Crystal, Space group, System, Method, Remark, Solute-vacancy binding energy (positive if they attract) [eV]
nickel monosilicide, Pnma, "Cu diffusion via vacancies, on Si's site, paired with a vacancy of Si, axes b < a < c", optB86b-vdW on r2SCAN geometries, not checked against measurements, -0.19
vanadium nitride, P-6m2, "Co diffusion via vacancies, on N's site, paired with a vacancy of N", PBEsol on r2SCAN geometries, not checked against measurements, 1.10
tantalum nitride, P-6m2, "Cu diffusion via vacancies, on N's site, paired with a vacancy of N", RPBE on r2SCAN geometries, not checked against measurements; may not be converged with the cell's size, 0.83
TaC, Fm-3m, "Mo migration by the vacancy mechanism, on Ta's site, paired with a vacancy of Ta", RPBE on r2SCAN geometries, not checked against measurements, 0.12
hafnium nitride, Fm-3m, "Ru diffusion via vacancies, on Hf's site, paired with a vacancy of Hf", DFT-r2SCAN, not checked against measurements, -0.04
molybdenum monocarbide, P-6m2, "Co diffusion via vacancies, on Mo's site, paired with a vacancy of Mo", optB86b-vdW on r2SCAN geometries, not checked against measurements, 0.19
molybdenum mononitride, Pnma, "Si diffusion via vacancies, on Mo's site, paired with a vacancy of Mo, axes b < c < a", DFT-r2SCAN, "not checked against measurements; the perfect host can distort, which makes this less sure; a structure wasn't relaxed in its final electronic state; may not be converged with the cell's size", 1.55
Ta4N3, I4/mmm, "Al migration by the vacancy mechanism, an ordered alloy, on Ta's site, paired with a vacancy of Ta", optB86b-vdW on r2SCAN geometries, not checked against measurements, 0.12
dimolybdenum carbide, Pbcn, "Ni diffusion via vacancies, on Mo's site, paired with a vacancy of Mo, axes a < c < b", RPBE on r2SCAN geometries, not checked against measurements, 0.37
Ti2CN, I41/amd, "Al migration by the vacancy mechanism, an ordered alloy, on Ti's site, paired with a vacancy of Ti", DFT-r2SCAN, not checked against measurements, 0.03
scandium trialuminide, Pm-3m, "Ta diffusion via vacancies, on Al's site, paired with a vacancy of Al", RPBE on r2SCAN geometries, not checked against measurements, 0.10
zirconium diboride, P6/mmm, "Mo diffusion via vacancies, on Zr's site, paired with a vacancy of Zr", RPBE on r2SCAN geometries, not checked against measurements; may not be converged with the cell's size, 0.60
pentatitanium trisilicide, P6₃/mcm, "Li diffusion via vacancies, on Ti's site, paired with a vacancy of Ti", PBEsol on r2SCAN geometries, not checked against measurements, 0.07
Ti₂AlN, P6₃/mmc, "Cu diffusion via vacancies, on Al's site, paired with a vacancy of Al", PBEsol on r2SCAN geometries, not checked against measurements, -0.07
TiTaN₂, I4₁/amd, "diffusion of the Cu_{N}-V_{N} complex, an ordered alloy", DFT-r2SCAN, not checked against measurements, 0.28
ditantalum nitride, P-31m, "Au diffusion via vacancies, on Ta's site, paired with a vacancy of Ta", DFT-r2SCAN, not checked against measurements, 0.78